Formula; Symmetry; Case; Functional; Result
CSSiZn; R3m, No. 160; two-dimensional crystal, 2-layer stack; PBE+D3(BJ); "average nearest-neighbor distance ⟨dNN⟩ 1.954 angstrom; distance between the outermost atomic planes 9.080 angstrom; average spacing between adjacent layers 5.901 angstrom"
GaAl3B2As6; Cm; neutral As vacancy (site 2 of 6), 36-atom cell, from the pure elements; PBE; E_f 2.63 eV
MgCuClBr3; Cm; sheet, 2 layers; PBE+D3(BJ); cleavage energy 0.23 J m⁻²
Al4AsP2Sb(11-20) surface; R3m, No. 160; t_film = 10.1 Å; HSE06; theoretical Eg 1.06 eV